DFT results

According to r2SCAN+U, copper titanate (#9) has a shear modulus μ of 58 GPa and a Young's modulus E of 156 GPa.

According to r2SCAN+rVV10, MgCdTe2 (#122) has a shear modulus μ of 13 GPa and a Young's modulus E of 36 GPa.

At the r²SCAN level, Sc2Mg6N (#162) shows a shear modulus μ of 30 GPa and a Young's modulus E of 77 GPa.

According to r2SCAN+rVV10, In2Al3Sb5 (#36) has a shear modulus μ of 28 GPa and a Young's modulus E of 70 GPa.

In experiments on NiF2 (P42/mnm), the shear modulus is 45.9 GPa. According to r²SCAN, PdF2-type nickel fluoride has a shear modulus μ of 62 GPa and a Young's modulus E of 163 GPa.

According to r2SCAN+rVV10, In2Al2SnTe4 (#5) has a shear modulus μ of 18 GPa and a Young's modulus E of 44 GPa.

According to r²SCAN, LiO2 (P63/mmc) has a shear modulus μ of 39 GPa and a Young's modulus E of 97 GPa.

According to r²SCAN, LiAlTi2O6 (#146) has a shear modulus μ of 100 GPa and a Young's modulus E of 253 GPa.

At the r²SCAN level, Re6OsIr (#25) shows a shear modulus μ of 221 GPa and a Young's modulus E of 561 GPa.

At the r2SCAN+rVV10 level, KCd6ScTe8 (#164) shows a shear modulus μ of 14 GPa and a Young's modulus E of 37 GPa.

According to GGA-PBEsol, Li3PtGe2 (I41/amd) has a shear modulus μ of 34 GPa and a Young's modulus E of 89 GPa.

According to r²SCAN, Cu3As (I-43d) has a shear modulus μ of 42 GPa and a Young's modulus E of 112 GPa.